Simulation summary

formula  symmetry  case  method  remark  lowest optical phonon at the zone centre (negative if imaginary) [cm⁻¹]
HfSSe  P3m1  at p = 4 GPa  PET-OMat-S+D3(BJ) (machine-learned potential)  -  24.90
1T-platinum disulfide  P-3m1  [1-100], [0001] shear strain component = +2.25%  GFN1-xTB (tight binding)  doubtful: it relaxed to a cell whose proportions differ from the given one's by over 8%  -329.9
hcp Ru  P63/mmc  +3% uniaxial strain along [0001], other dimensions held  r2SCAN meta-GGA  -  181.8
Al5P2AsSb2  R3m  -  PET-OMAD-S (machine-learned potential)  -  39.79
ScPtPd2  P4/mmm  -  HSE06 hybrid DFT  -  123.3
In2Sb2S3Se3  R3m  (0001)-plane biaxial strain: +2%  rVV10  -  17.71
LaHf2Al4  I4/mmm  -  MACE-MPA-0 (machine-learned potential)  -  61.42
MgHg3SSe2Te  Cm  +2.4% (100) biaxial strain, out-of-plane dimension fixed  r2SCAN meta-GGA  -  22.20
ordered Hf0.5Zr1.5Ag  P4mm  -  DFT (PBEsol)  -  70.43
NiGe (nickel germanide)  P4/nmm  (110)-plane biaxial strain: -1.5%  rVV10  -  104.7
TiNbGe  I4/mmm  constrained to the TiVGe lattice  PET-OMat-S (machine-learned potential)  -  112.8
ZrCoNiSi2  I-4m2  uniaxial [001] strain of -2%  HSE06 hybrid DFT  -  166.2